formula; symmetry; system; functional; remark; result
a-In-Zn-O (cation ratio In:Zn = 5:1); -; "O atom (bonded to 3 In and 1 Zn; 3.86 Å from the defect) at interstitial H (charge +1; as a hydroxyl; nearest metals Zn at 2.5 Å, In at 2.6 Å, In at 2.6 Å, In at 3.0 Å and Zn at 3.2 Å)"; DFT (r2SCAN); "such values missed their lab check; a learned potential made the glass"; "NQCC C_Q for ¹⁷O -3.52 MHz; asymmetry parameter η of the electric field gradient tensor 0.69"
OZn; -; platinum atom occupying a zinc lattice site, neutral charge state, 2 unpaired e⁻, Pt relaxed off the lattice site, 1e20 cm⁻³; HSE06 (partly with r2SCAN force constants) + T-matrix and Boltzmann transport; "the same calculation in r2SCAN missed its lab check; leaves out scattering by the defect's spin or reorientation"; "mean phonon scattering rate at 1.5 THz due solely to defect-induced IFC changes 110 ns⁻¹; mean phonon scattering rate at 2 THz due solely to defect-induced IFC changes 27 ns⁻¹; mean phonon scattering rate at 3 THz due solely to defect-induced IFC changes 39 ns⁻¹; mean phonon scattering rate at 4 THz due solely to defect-induced IFC changes 39 ns⁻¹"
the reaction CH2N* → CH2* + N* on Mo/Si-terminated tetragonal MoSi2(110); -; -; r2SCAN+rVV10//rev-vdW-DF2; not checked against measurements; reaction energy relative to isolated adsorbed species, without coadsorbate interactions -0.64 eV
Si3Ti5; P63/mcm, hexagonal; germanium atom occupying a silicon lattice site, chemical potentials bounded by the elemental phases or spontaneous vacancy formation, competing compounds not considered; DFT (r2SCAN); not checked against measurements; "solution energy of Ge under Ti-rich conditions, relative to bulk Ge -2.03 eV; solution energy of Ge under Si-rich conditions, relative to bulk Ge 0.15 eV"
clean Ni(111); -; ordered monolayer of the phosphonic acid C6H7O3P (R-PO(OH)2 → RPO3H* + ½ H2, R = phenyl), coverage 3.85 molecules nm⁻², 2 per surface cell; optB88-vdW on rev-vdW-DF2 geometries; "not checked against measurements; noisy by about 0.05 eV"; work function of the unfunctionalized surface 5.39 eV
Si; -; platinum-sulfur pair (Pt(Si)–S(Si)), M_tot = 1 μ_B at q = -1, M_tot = 0 μ_B at q = -2, metastable state at q = -1; DD-r2SCAN; "it has rearranged away from the named sites; one charge is never the lowest (negative U); from an extrapolated curve; such barriers missed their lab check, and real ones can be far lower"; "electron capture barrier from Marcus theory (initial charge state -1) 0.73 eV; nonradiative hole capture barrier in the Marcus approximation, charge state -2 before capture 0.08 eV"
amorphous phase of GeO2; -; one Ar atom, at one cell's bottleneck, in a ring of 7 Ge and 7 O atoms, centred 1.51 Å from the nearest atom of the undisturbed glass, closest contact Ar to O 2.69 Å; transition-state theory on r2SCAN+rVV10; "not checked against measurements; a learned potential made the glass; uncertain by an order of magnitude or more; a real film may be far more permeable"; "log10(P in mol/m/s/Pa) for the given cell, dilute-gas regime, 25 °C -41.3; log10(P in mol/m/s/Pa) for the given cell, dilute-gas regime, 200 °C -31.2; log10(P in mol/m/s/Pa) for the given cell, dilute-gas regime, 400 °C -26.0"
one Cd atom on a free-standing 1H-WSe2 sheet with a WSe3 vacancy complex cut from the top side, three Se neighbours of the missing W being absent; -; -; RPBE on r2SCAN+rVV10 geometries; "not checked against measurements; leaving the opening costs more"; "top-to-bottom penetration barrier (Eb) from the as-landed adsorbed state 0.45 eV; through-sheet diffusion barrier from below, starting at the landing site 0.27 eV"
interstitial H in amorphous In-Sn-Zn oxide (In:Sn:Zn = 3:1:2); -; 145-atom sample no. 2, Fermi level at the conduction band minimum, against ½H2; DFT (r2SCAN); "a learned potential made the glass; not checked against measurements"; "formation energy at the most stable site in charge state +1 -1.49 eV; formation energy E_f at the most favorable site for charge -1, with the -1 state restricted to the hydride 1.12 eV"
hydrogen solute at the Σ11[1-10](332) symmetrical tilt grain boundary in face-centered cubic copper; -; area per solute atom of 1.20 nm²; DFT (PBEsol); only its sign in r2SCAN was checked against measurements; ΔW_sep per solute atom (Rice-Wang), as-cleaved solute site, negative for embrittlement -0.54 eV
elementary step Ta(CH3)3Cl2* → Ta(CH2)(CH3)2Cl2* + H* on the Si termination of TaSi2(10-12) at 17.7 nm⁻² Ta precoverage; -; surface cell area 1.53 nm²; harmonic transition-state theory on r2SCAN+rVV10//rev-vdW-DF2; "the same calculation in rev-vdW-DF2 missed its lab check on clean surfaces' barriers; the surface itself rearranges; it may split as it lands; the layer has a lower arrangement that the search missed; may be too fast, as any rise to the separated fragments isn't counted"; "log10 of the forward rate constant in s⁻¹ at 200 °C 8.1; log10 of the forward rate constant in s⁻¹ at 300 °C 9.2; log10 of the forward rate constant in s⁻¹ at 400 °C 10.0"
4H-CSi; -; beryllium-chlorine pair (Be(Si)–Cl(C)), 4H structure, charge state -1, at the silicon site coordinated by 4 C at 1.88 to 1.89 Å and the carbon site coordinated by 4 Si at 1.88 to 1.90 Å; DFT (r2SCAN); such values missed their lab check; initial-state contribution to the C 1s XPS binding-energy shift from the pristine crystal, averaged over 3 atoms 2.3 Å from the defect centre -1.08 eV